Calculated properties

1. the gas-phase reaction ZrCl3(NEt2) → ZrCl3(NHEt) + C2H4: transition-state theory on PBE0-D3(BJ) (remark: not checked against measurements) lg(k∞/s⁻¹) at T = 200 °C -19.8, lg(k∞/s⁻¹) at T = 300 °C -13.9, lg(k∞/s⁻¹) at T = 400 °C -9.8
2. gas-phase reaction BH2(NMe2) → BH + HNMe2: transition-state theory on PBE0-D3(BJ) (remark: not checked against measurements; the saddle lies below the separated products) lg(k∞/s⁻¹) at T = 200 °C -40.5, lg(k∞/s⁻¹) at T = 300 °C -30.3, lg(k∞/s⁻¹) at T = 400 °C -23.1
3. the gas-phase reaction TaCl4(NiPr2) → TaHCl4 + iPrN=CMe2: transition-state theory on PBE0-D3(BJ) (remark: not checked against measurements; the saddle lies below the separated products) lg(k∞/s⁻¹) at T = 200 °C -7.8, lg(k∞/s⁻¹) at T = 300 °C -4.1, lg(k∞/s⁻¹) at T = 400 °C -1.5
4. gas-phase reaction TiCl3(NHMe) → TiHCl3 + HN=CH2: transition-state theory on PBE0-D3(BJ) (remark: not checked against measurements; the saddle lies below the separated products) lg(k∞/s⁻¹) at T = 200 °C -11.3, lg(k∞/s⁻¹) at T = 300 °C -7.1, lg(k∞/s⁻¹) at T = 400 °C -4.1
5. gas-phase reaction GaH2(OMe) → GaH3 + HCHO: transition-state theory on CCSD(T)//PBE0-D3(BJ) (remark: not checked against measurements; the saddle lies below the separated products) lg(k∞/s⁻¹) at T = 200 °C -3.4, lg(k∞/s⁻¹) at T = 300 °C -0.5, lg(k∞/s⁻¹) at T = 400 °C 1.6
6. gas-phase reaction Cd(OEt)2 → CdH(OEt) + MeCHO: transition-state theory on PBE0-D3(BJ) (remark: not checked against measurements) lg(k∞/s⁻¹) at T = 200 °C -1.9, lg(k∞/s⁻¹) at T = 300 °C 0.7, lg(k∞/s⁻¹) at T = 400 °C 2.6
7. the gas-phase reaction Zr(NHEt)(NMe2)3 → Zr(NH2)(NMe2)3 + C2H4: transition-state theory on CCSD(T)//PBE0-D3(BJ) (remark: not checked against measurements) lg(k∞/s⁻¹) at T = 200 °C -16.9, lg(k∞/s⁻¹) at T = 300 °C -11.6, lg(k∞/s⁻¹) at T = 400 °C -7.9
8. gas-phase reaction AlMe2(NHEt) → AlHMe2 + HN=CHMe: transition-state theory on CCSD(T)//PBE0-D3(BJ) (remark: not checked against measurements; the saddle lies below the separated products) lg(k∞/s⁻¹) at T = 200 °C -4.3, lg(k∞/s⁻¹) at T = 300 °C -1.3, lg(k∞/s⁻¹) at T = 400 °C 0.8
9. gas-phase reaction PH2(NH2) → PH + NH3: transition-state theory on ωB97M(2)//PBE0-D3(BJ) (remark: not checked against measurements; the products need a change of spin) lg(k∞/s⁻¹) at T = 200 °C -14.0, lg(k∞/s⁻¹) at T = 300 °C -9.2, lg(k∞/s⁻¹) at T = 400 °C -5.8
10. gas-phase reaction SbH2(SMe) → SbH + MeSH: transition-state theory on ωB97M(2)//PBE0-D3(BJ) (remark: not checked against measurements; the products need a change of spin) lg(k∞/s⁻¹) at T = 200 °C -4.1, lg(k∞/s⁻¹) at T = 300 °C -1.1, lg(k∞/s⁻¹) at T = 400 °C 1.1
11. gas-phase reaction SiH3(NMe2) → SiH(NMe2) + H2: transition-state theory on PBE0-D3(BJ) (remark: not checked against measurements) lg(k∞/s⁻¹) at T = 200 °C -13.4, lg(k∞/s⁻¹) at T = 300 °C -8.7, lg(k∞/s⁻¹) at T = 400 °C -5.4
12. the gas-phase reaction GeEt4 → GeHEt3 + C2H4: transition-state theory on PBE0-D3(BJ) (remark: not checked against measurements) lg(k∞/s⁻¹) at T = 200 °C -26.6, lg(k∞/s⁻¹) at T = 300 °C -19.5, lg(k∞/s⁻¹) at T = 400 °C -14.4